We ran MS1 on Ba2BiNbO6 [R-3] and found that its mean atomic volume is 15.9 Å³ per atom.